{"compound": "non-crystalline Al3O3N", "system": "reaction Al-N + H2 → Al-H + H-N of one molecule with one Al-N bond, one site selected for low TS energy, d(Al–N) = 1.92 Å, attacked Al with 1 O and 3 N neighbors, leaving N with 4 Al, ∠Al–N–Al = 101°, 106°, 133° from the attacked bond", "method": "r2SCAN+rVV10", "remark": "a learned potential made the glass; other bonds change too", "zero-point correction to the transition-state energy (relative to the free gas and the empty glass) [eV]": 0.16, "zero-point correction to the reaction energy (from the free gas and the empty glass) [eV]": 0.26}